First-principles data

r2SCAN+rVV10 run on C7H14N2O4 (space group P-1) finished: average Bader volume of C = 8.9 Å3, average Bader volume of H = 4.5 Å3, average Bader volume of O = 17.9 Å3, average Bader volume of N = 11.2 Å3
r2SCAN run on tetragonal ordered Ba0.5Ca1.5Zn (space group P4mm, tetragonal) finished: volume per atom = 33.1 Å^3/atom
r2SCAN run on ZrNiP2 (space group P4/nmm) finished: bulk modulus B_0 = 162 GPa
r2SCAN+rVV10 run on monoclinic ZrGeF6 (space group P2/c, monoclinic) finished: volume per atom = 13.0 Å^3/atom
r2SCAN run on tetragonal Al8Fe4Tb (space group I4/mmm, tetragonal) finished: number of 5d electrons per terbium atom in filled states = 2.5, band center ε_5d − E_F of occupied Tb states = -2.60 eV, number of 3d electrons per iron atom in filled states = 6.9, band center ε_3d − E_F of occupied Fe states = -2.27 eV, number of 3p electrons per aluminum atom in filled states = 2.3, band center ε_3p − E_F of occupied Al states = -3.81 eV
r2SCAN run on monoclinic Pt5Ge (space group C2/m, monoclinic) finished: number of 5d electrons per platinum atom in filled states = 9.0, band center ε_5d − E_F of occupied Pt states = -3.37 eV, number of 4s electrons per germanium atom in filled states = 1.5, band center ε_4s − E_F of occupied Ge states = -9.49 eV, number of 4p electrons per germanium atom in filled states = 2.6, band center ε_4p − E_F of occupied Ge states = -5.27 eV
HSE06 run on monoclinic PtCuLa2O6 (space group C2/m, monoclinic) finished: calculated band gap = 2.84 eV
r2SCAN run on BaSrCuGe2Si (space group Fmmm) finished: solar-weighted absorptance of an optically thick sample = 57 %, luminous transmittance of a 10 nm thick film = 29 %, spectral width of the indefinite-permittivity range = 0.00 eV, absorptive part ε_2 of the interband dielectric function averaged from 800 to 2500 nm = 16